* ordered ZrRhAs0.25P0.75 in P-43m, no. 215: PBEsol mean electronic relative permittivity 16.14, long-wavelength refractive index (mean over directions) 4.018, birefringence (extraordinary less ordinary index) 0.000
* Na3BiSb2Te6 in C2/m, no. 12: PBEsol (remark: doubtful: it relaxed to a cell whose proportions differ from the given one's by over 8%) mean electronic relative permittivity 15.41, long-wavelength refractive index (mean over directions) 3.926
* RbTlInNbTe4 in I222, no. 23: PBEsol (remark: doubtful) mean electronic relative permittivity 10.37, long-wavelength refractive index (mean over directions) 3.220
* Sb2O5 (antimony(V) oxide) in Fdd2, no. 43, +2% biaxial strain in the (001) plane, other dimensions held: PBEsol (remark: doubtful) mean electronic relative permittivity 4.673, long-wavelength refractive index (mean over directions) 2.162 [observed: unstrained Sb2O5 (phase not stated): refractive index = 2 (mean index)]
* ordered CaZnS1.5Se0.5 in Pm, no. 6: r2SCAN+D4 mean electronic relative permittivity 4.766, long-wavelength refractive index (mean over directions) 2.183
* ordered Mg0.25Cd0.25Zn0.5Te0.25Se0.75 in Cm, no. 8, +2.25% shear strain between [010] and [001]: PBEsol (remark: doubtful) mean electronic relative permittivity 7.128, long-wavelength refractive index (mean over directions) 2.670
* KICl2 (potassium dichloroiodate(I)) in C2/c, no. 15: r2SCAN+D4 mean electronic relative permittivity 2.875, long-wavelength refractive index (mean over directions) 1.696
* BaSnO3 (barium tin oxide) in R-3c, no. 167: r²SCAN mean electronic relative permittivity 4.349, long-wavelength refractive index (mean over directions) 2.085 [observed: BaSnO3 (Pm-3m): electronic permittivity = 3.39 (single crystal, 298 K, melt-grown, ellipsometry), refractive index = 2.35 (single crystal, at 355 nm, melt-grown, ellipsometry)]
* Ag2ZnSiSe3S in Pmn21, no. 31: PBEsol (remark: doubtful) mean electronic relative permittivity 7.944, long-wavelength refractive index (mean over directions) 2.819
* CsIBr6 in R-3m, no. 166, on the lattice of CsICl6: PBEsol (remark: doubtful) mean electronic relative permittivity 11.84, long-wavelength refractive index (mean over directions) 3.440
* CsSrH2F in P4/mmm, no. 123, +3% biaxial strain in the (001) plane, other dimensions held: PBEsol mean electronic relative permittivity 2.959, long-wavelength refractive index (mean over directions) 1.720, birefringence (extraordinary less ordinary index) -0.026, lowest optical phonon at the zone centre (negative if imaginary) 12.20 cm⁻¹
* MgSbAs in I212121, no. 24: PBEsol (remark: doubtful) mean electronic relative permittivity 15.03, long-wavelength refractive index (mean over directions) 3.876
* BaHfBi2O8 in C2/m, no. 12: r²SCAN (remark: doubtful) mean electronic relative permittivity 5.124, long-wavelength refractive index (mean over directions) 2.264
* Ba2YLuO5 in P1, no. 1: PBEsol mean electronic relative permittivity 4.116, long-wavelength refractive index (mean over directions) 2.029
* Mg2SO in Cmmm: r2SCAN+D3(BJ) mean electronic relative permittivity 3.424, long-wavelength refractive index (mean over directions) 1.850
* Lu2TeSeH2 in P-6m2, no. 187, 1 + 1 superlattice: r2SCAN+D4 mean electronic relative permittivity 9.204, long-wavelength refractive index (mean over directions) 3.034